DFT results

* Lu1 Si2 Sr1 Zn2 (P-3m1), same cell size and shape as SrLaZn2Si2: PBEsol resistivity from phonons at 300 K (in the basal plane) 38.55 μΩ cm, resistivity from phonons at 300 K (along c) 244.8 μΩ cm, electron-phonon coupling constant λ 0.464, electrons' mean free path at 300 K 3.995 nm
* Ba1 Cu1 Mg2 (R3m), same cell size and shape as BaMg2Au: PBEsol resistivity from phonons at 300 K (in the basal plane) 23.30 μΩ cm, resistivity from phonons at 300 K (along c) 61.71 μΩ cm, electron-phonon coupling constant λ 0.478, electrons' mean free path at 300 K 5.615 nm
* Al4 Ga3 Sr2 Zn1 (P-4m2), same cell size and shape as La2ZnGa3Al4: r²SCAN resistivity from phonons at 300 K (in the basal plane) 18.21 μΩ cm, resistivity from phonons at 300 K (along c) 104.1 μΩ cm, electron-phonon coupling constant λ 0.352, electrons' mean free path at 300 K 10.48 nm
* Mo2 Ta3 V1 (P4/mmm): r²SCAN resistivity from phonons at 300 K (in the basal plane) 12.51 μΩ cm, resistivity from phonons at 300 K (along c) 19.84 μΩ cm, electron-phonon coupling constant λ 0.640, electrons' mean free path at 300 K 5.224 nm
* Ge2 Ni1 Pd2 Pt1 (P-4m2): r²SCAN resistivity from phonons at 300 K (in the basal plane) 24.66 μΩ cm, resistivity from phonons at 300 K (along c) 31.86 μΩ cm, electron-phonon coupling constant λ 0.201, electrons' mean free path at 300 K 15.88 nm
* Ag5 Sc1 Si1 (P4/mmm): r²SCAN resistivity from phonons at 300 K (in the basal plane) 21.71 μΩ cm, resistivity from phonons at 300 K (along c) 24.98 μΩ cm, electron-phonon coupling constant λ 0.524, electrons' mean free path at 300 K 5.500 nm
* Cu5 Se1 Zn1 (P4/mmm): r²SCAN resistivity from phonons at 300 K (in the basal plane) 15.28 μΩ cm, resistivity from phonons at 300 K (along c) 10.49 μΩ cm, electron-phonon coupling constant λ 0.379, electrons' mean free path at 300 K 10.33 nm
* Al1 Ba1 Ca1 Cu1 (R3m): r²SCAN resistivity from phonons at 300 K (in the basal plane) 61.62 μΩ cm, resistivity from phonons at 300 K (along c) 86.60 μΩ cm, electron-phonon coupling constant λ 0.499, electrons' mean free path at 300 K 4.712 nm